Calculated properties

[r²SCAN+rVV10] m-ZrO2 (-111) slab in vacuum (P21/c, 6 cation layers), bare surfaces (remark: not checked against measurements): σ_surf along the 6.76 Å cell vector (tension-positive convention) = 3.65 N/m, τ⊥ (surface stress normal to the 6.76 Å cell edge, tension positive) = 2.15 N/m, magnitude of the surface shear stress along the 6.76 Å cell edge = 0.17 N/m
[r²SCAN+rVV10] wurtzite MgO with 1 Be for Mg in 16 formula units, stress-free, space group Pm (remark: not checked against measurements; the wurtzite cell's phonons weren't tested): smallest unit-cell parameter = 3.424 Å, second-longest unit-cell edge = 3.432 Å, maximum lattice parameter = 4.187 Å, V per formula unit = 21.29 Å3, maximum atomic displacement from ideal positions = 0.50 Å
[r²SCAN+rVV10] one Sr atom on free-standing monolayer h-BN with a divacancy, at the transition state for passing through: distance of the atom from the monolayer mid-plane = 0.00 Å, net Bader charge of Sr = 1.44 e, Hirshfeld moment on Sr = 0.00 Bohr magnetons, M_tot = 0 Bohr magnetons, r_min(Sr–N) = 2.18 Å, r_min(Sr–B) = 2.50 Å
[r²SCAN+rVV10] Hf0.5Zr0.5O2, antipolar o-phase (Pbca), Ge on 6.25% of cation sites, 3.12% of O sites vacant and uncompensated, cell and ions relaxed to zero stress, single Hf15Zr15Ge2O62 SQS cell: effective CN of O = 3.4, average bond length lav of O = 2.129 Å
[LDA] RP-type layered perovskite Sr5Ti4O13, (001) film at -3% biaxial strain, space group Ccce, the ideal Ruddlesden-Popper cell's axes a ≤ b (remark: the same calculation in PBEsol on the r2SCAN+rVV10 structure missed its lab check): electronic contribution to the permittivity along a = 5.96, ε∞ (E ∥ b) = 5.96, high-frequency dielectric constant along c = 5.60
[DD-PBE0 on HSE06 geometries] corundum (alumina), Al-site As (As_Al), q = +1, S = 1/2, approximately C3 symmetry (remark: this charge is never the stable one): net unpaired spin on all aluminum atoms combined = 0.01 electrons, net unpaired spin on all arsenic atoms combined = 0.28 electrons, net unpaired spin on all oxygen atoms combined = 0.71 electrons
[PBE0-D3(BJ)//ωB97X-D3(BJ)] the gas-phase ion-pair formation e⁻ + c-C5F10 → C5F9⁺ (SMILES F[C]1C(F)(F)C(F)(F)C(F)(F)C1(F)F) + F⁻ + e⁻, parent molecule: decafluorocyclopentane (remark: not checked against measurements): thermodynamic threshold energy at 0 K = 11.49 eV
[PBE0-D3(BJ)//ωB97X-D3(BJ)] dissociative electron attachment to gas-phase Ge(SiH3) giving SiH3⁻ and Ge (remark: not checked against measurements; an atom's spin-orbit lowering may be too small): thermodynamic threshold energy at 0 K = 1.04 eV
[RPBE on rescaled r²SCAN geometries] copper (Fm-3m), cleavage through a sheet of interstitial O in the (111) plane, 4.52 O atoms/nm² (1 per 4 primitive surface cells), charge-neutral supercell, cleaved between atomic layers 2.06 Å apart (remark: not checked against measurements): change in work of separation per O solute atom vs. the undoped crystal, without surface relaxation = -1.32 eV, maximum traction under rigid separation (estimated at the r2SCAN peak-traction opening) = 11.5 GPa, estimated change in peak cohesive stress (σ_max − σ_max,pure)/σ_max,pure at the r2SCAN peak-traction opening = -33.9 %
[rev-vdW-DF2//r²SCAN+rVV10] AlN(0001) fully covered by NH2 and NH3 in a 3:1 ratio, one per top Al site, reaction N-H* + HfCp(OMe)3 → N-Hf(C5H5)(OMe)2* + MeOH (HfCp(OMe)3 = (cyclopentadienyl)trimethoxohafnium), A = 1.00 nm² per cell (remark: not checked against measurements; the polar slab has an unscreened field): reaction energy to the adsorbed products, relative to the separated reactants = 0.00 eV, E(separated products) − E(separated reactants) = 0.06 eV, energy cost of desorbing the volatile by-product = 0.06 eV
[HSE06 on r²SCAN geometries] amorphous Ga-Zn oxide (Ga:Zn = 5:1), Ga atom (bonded to 4 O at 1.80 to 1.89 Å) (the lower in coupling of 2 such), defect-free, quenched sample 2 (remark: such values missed their lab check; a learned potential made the glass): ⁷¹Ga quadrupole coupling constant (C_Q) = -17.6 MHz
[ωB97X-D3(BJ)] the gas-phase oxidative addition Pt(CH3)2(CO)2 + H2 → PtH2(CH3)2(CO)2: product H-H distance (bond broken in the reaction) = 2.16 Å, product-state H–H bond order from Mayer analysis (bond broken in the reaction) = 0.03, Pt-H distance (shorter new bond in the product) = 1.57 Å, Pt-H Mayer bond order (shorter new bond in the product) = 0.82, Pt-H distance (longer new bond in the product) = 1.63 Å, Pt-H Mayer bond order (longer new bond in the product) = 0.76
[HSE06-D3(BJ)//r²SCAN+rVV10 with a CCSD(T) cluster correction] otherwise saturated Cl/Si(001)-(2×1) surface, reaction H2O(g) → OH* + H* (dissociative adsorption) at the two atoms of one dimer (bare Si and bare Si), in-plane supercell area of 2.36 nm² (remark: r2SCAN+rVV10 missed its lab check on barriers): ΔE‡ relative to the adsorbed reactants = 0.59 eV, barrier height measured from the separated reactants = -0.53 eV, Ea,rev = 2.32 eV
[PBEsol (partly with r²SCAN force constants) + T-matrix] zinc-blende GaAs (F-43m), N on As's site, neutral (remark: not checked against measurements): phonon frequency at the scattering resonance = 3.4 THz
[HSE06] 4H-silicon carbide (P63mc), F–O complex (F_i–O_i), 4H polytype, charge 0, spin 1/2, about Cs symmetry, nucleus: Si with 4 C at 1.88 to 1.91 Å, 4.6 Å from the atom with the most spin (remark: this charge is never the stable one): Voronoi spin population of the atom = 0.024 electrons, local s-channel spin population (PAW-sphere projection) = 0.003 electrons, PAW-sphere p spin population of the atom = 0.013 electrons, d-orbital spin population in the atom's PAW sphere = 0.002 electrons
[r²SCAN+rVV10] (101)-oriented α-cristobalite SiO2 with 4.9 single surface silanol groups per square nanometer, etch step (*O)3Si(OCH3) + HCl(g) → (*O)2SiCl(OCH3) + *OH (HCl breaking the Si-O back bond), simulation cell of 1.63 nm²: dipole change Δμ per cell along the outward surface normal (adsorbed-product state minus starting surface) = -0.07 e Å
[HSE06] beta-silicon nitride, H interstitial (H_i), net magnetization 0 μB (q = +1), 1 μB (q = 0), metastable geometry for q = +1 (remark: a lower electronic state was found; one charge is never the lowest (negative U); one vibration describes it poorly; such values missed their lab check): S (q = +1, from the q = 0 geometry) = 14, effective phonon energy at charge +1, +1/0 configuration coordinate = 344 meV, effective phonon energy at charge 0, +1/0 configuration coordinate = 66 meV
[optB88-vdW//rev-vdW-DF2] reaction Ir(MeCp)(chd)* → Ir(MeCp)* + chd* on Ir(211), chd: 1,3-cyclohexadiene (remark: this method puts whole depositions too far uphill): ΔrE for separately adsorbed species = -1.51 eV
[LAK on r²SCAN geometries] amorphous InGaZnO4 of low density (5.53 g/cm³), In atom (bonded to 6 O; to 5 O without the defect; 2.61 Å from the defect) at interstitial H (charge -1; as a hydroxyl; nearest metals Zn at 2.3 Å, In at 2.5 Å, In at 2.6 Å, In at 3.0 Å and Ga at 3.5 Å) (remark: such values missed their lab check, which had only other elements; a learned potential made the glass; metals trap two of the electrons, and in HSE06 such forms are almost never as stable as charge +1; includes a lasting rearrangement of the glass): nuclear quadrupole interaction constant C_Q(¹¹⁵In) = 205 MHz
[B2GP-PLYP-D3(BJ)//ωB97X-D3(BJ)] dissociative electron attachment to gas-phase GaI2 yielding GaI⁻ + I (remark: not checked against measurements): thermodynamic threshold energy at 0 K = 0.65 eV
[r²SCAN-D4//ωB97X-D3(BJ)] the gas-phase ion-pair formation e⁻ + TaCl2Br2 → TaClBr2⁺ + Cl⁻ + e⁻ (remark: not checked against measurements): thermodynamic threshold energy at 0 K = 8.20 eV
[PBE0-D3(BJ)] gaseous [Mo(NMe2)5]2 (remark: a ground state's spin is unsure): molecular dipole moment = 0.02 D, HOMO level = -4.43 eV, calculated ΔE_HOMO-LUMO = 2.81 eV, E_ZPE = 2159.8 kJ mol⁻¹, standard entropy S° at 298 K = 1134 J/(mol K), calculated harmonic wavenumber of the strongest IR absorption band = 2973 cm⁻¹
[transition-state theory on HSE06-D3(BJ)//r²SCAN+rVV10] H-passivated Ge(100)-2×1 with each dimer atom bonded to one H, (dimethylamino)trimethylsilane adsorbed, A = 1.28 nm² per cell (remark: not checked against measurements): log10 of the first-order rate constant for molecular desorption in s⁻¹ at 150 °C = 11.0, log10 of the first-order rate constant for molecular desorption in s⁻¹ at 250 °C = 12.2, log10 of the first-order rate constant for molecular desorption in s⁻¹ at 350 °C = 12.9
[LAK + Landauer transport] interstitial O at the asymmetric 104° grain boundary (2 -3 5)/(-1 0 -1) in MnP-type NiSi, site ranked 3 of 156 from the most stable by a learned potential, 0.79 solute atoms per nm² (remark: the same calculation in r2SCAN missed its lab check on pure metals' clean boundaries; the solute changed the boundary's structure; may depend on the cell's size; may not be converged): solute-induced increase in specific grain boundary resistance = -0.25 fΩ m², resistance–area product (RA) = 1.76 fΩ m², mean electron reflectivity seen from the (2 -3 5) grain = 49.4 %, mean electron reflectivity seen from the (-1 0 -1) grain = 52.9 %, G/A (Landauer) = 0.2907 ×10¹⁵ S/m²